At the r²SCAN+rVV10 level, the etch step CF4(g) → CF3 (on 1 Al and 1 O) + F (on 1 Al) (CF4 breaking its C-F bond) on bare a-Al2O3 (in-plane cell area of 1.11 nm²) (remark: one patch of a glass that a learned potential made) shows a F-C distance at the transition state (a bond that the reaction breaks) of 1.95 Å and a lower bound on the transition state's imaginary frequency of 295 cm-1.